Computed values

tetragonal Mg3Au2In (space group P4/mmm); r²SCAN; min. optical phonon freq. at Γ (imag. as negative) 50.78 1/cm
orthorhombic Ni5Al (space group Cmmm), -1.5% uniaxial strain along [001]; MACE-MPA-0 (machine-learned potential); min. optical phonon freq. at Γ (imag. as negative) 162.9 1/cm
hexagonal CaAuSb (space group P6_3mc), +2.4% uniaxial strain along [1-100]; PET-OMat-S (machine-learned potential); min. optical phonon freq. at Γ (imag. as negative) 44.65 1/cm
rhombohedral TaTi2N3 (space group R32); PBEsol; min. optical phonon freq. at Γ (imag. as negative) 241.5 1/cm; ab-plane electron-phonon resistivity at 300 K 24.77 μΩ cm; phonon contribution to the c-axis resistivity at 300 K 43.61 μΩ cm; electron-phonon coupling parameter 0.550; electronic mean free path at T = 300 K 3.282 nm
orthorhombic Fe5Co (space group Cmmm), on the lattice of Fe5Ir; PET-OMat-S (machine-learned potential); min. optical phonon freq. at Γ (imag. as negative) 154.4 1/cm
rhombohedral CaB2GeO6 (space group R-3); PBEsol; min. optical phonon freq. at Γ (imag. as negative) 182.5 1/cm; average electronic part of the relative permittivity 3.342; average lattice thermal conductivity at 300 K 11.96 W/m·K; κ_lat ⊥ c at 300 K 14.03 W/m·K; c-axis lattice thermal conductivity at 300 K 7.819 W/m·K; orientation-averaged phonon thermal conductivity at 300 K for isotopically pure material 12.19 W/m·K
rhombohedral GeBi2Se4 (space group R3m); r²SCAN+rVV10; min. optical phonon freq. at Γ (imag. as negative) 33.93 1/cm
β-tin (space group I4_1/amd), +1.6% biaxial strain in the (100) plane, other dimensions held; PBEsol; min. optical phonon freq. at Γ (imag. as negative) 42.92 1/cm
WTi3C4 (space group Amm2); r²SCAN; min. optical phonon freq. at Γ (imag. as negative) 127.6 1/cm
hexagonal ordered Rb0.5Cs0.5YS2 (space group P-6m2); PBEsol; min. optical phonon freq. at Γ (imag. as negative) 46.62 1/cm; average electronic part of the relative permittivity 5.139; isotropically averaged refractive index n(λ → ∞) 2.267; optical anisotropy Δn (ne − no) -0.182
SbSO (space group I4/mmm), -2% uniaxial strain along [110]; PBEsol; min. optical phonon freq. at Γ (imag. as negative) 28.07 1/cm
monoclinic TiTa4Mo (space group C2/m), +0.75% uniaxial strain along [100]; EAM (force field); min. optical phonon freq. at Γ (imag. as negative) 81.05 1/cm
tetragonal germanium selenide (space group I4/mmm), at 2 GPa; rVV10; min. optical phonon freq. at Γ (imag. as negative) -78.67 1/cm
cubic HfTi3CN3 (space group Pm-3m); PET-OMAD-S (machine-learned potential); min. optical phonon freq. at Γ (imag. as negative) 193.5 1/cm
rhombohedral Pb3CdS2Se2 (space group R3m), +1.2% shear strain between [11-20] and [1-100]; PBEsol; min. optical phonon freq. at Γ (imag. as negative) 40.03 1/cm
tetragonal BaNbCuAs2 (space group I-4m2); PBEsol; min. optical phonon freq. at Γ (imag. as negative) 76.24 1/cm; ab-plane electron-phonon resistivity at 300 K 87.61 μΩ cm; phonon contribution to the c-axis resistivity at 300 K 257.8 μΩ cm; electron-phonon coupling parameter 0.885; electronic mean free path at T = 300 K 1.981 nm
orthorhombic CdPb2Sn2Te5 (space group Imm2); SevenNet-l3i5 (machine-learned potential); min. optical phonon freq. at Γ (imag. as negative) -34.34 1/cm
MgSn4SeTe4 (space group I4mm); r²SCAN; min. optical phonon freq. at Γ (imag. as negative) -72.02 1/cm
orthorhombic Ta4Au (space group Fmmm), -3% biaxial strain in the (010) plane; PET-OMAD-S (machine-learned potential); min. optical phonon freq. at Γ (imag. as negative) 22.50 1/cm
BaF2 (space group P-62m); r²SCAN; min. optical phonon freq. at Γ (imag. as negative) 47.18 1/cm; average lattice thermal conductivity at 300 K 1.565 W/m·K; κ_lat ⊥ c at 300 K 1.493 W/m·K; c-axis lattice thermal conductivity at 300 K 1.708 W/m·K; orientation-averaged phonon thermal conductivity at 300 K for isotopically pure material 1.566 W/m·K [measured: BaF2 (Fm-3m): thermal conductivity = 12 W/(m K); BaF2 (fluorite, Fm-3m): thermal conductivity = 11.72 W/(m K) (single crystal, 286 K), thermal conductivity = 12 W/(m K) (300 K)]
trigonal Be3Cd3Se2Te4 (space group P3m1); PET-MAD-S 1.6 (machine-learned potential); min. optical phonon freq. at Γ (imag. as negative) 18.63 1/cm
monoclinic ordered PdTeSe0.5S0.5 (space group Pm); PBEsol; min. optical phonon freq. at Γ (imag. as negative) 82.88 1/cm; electron-phonon coupling parameter 0.485; electronic mean free path at T = 300 K 6.196 nm
trigonal GaAlNP (space group P3m1), -2.25% uniaxial strain along [11-20]; SevenNet-l3i5 (machine-learned potential); min. optical phonon freq. at Γ (imag. as negative) 60.67 1/cm
trigonal ordered Hf0.5Zr1.5CAs (space group P3m1); MACE-MPA-0 (machine-learned potential); min. optical phonon freq. at Γ (imag. as negative) 70.88 1/cm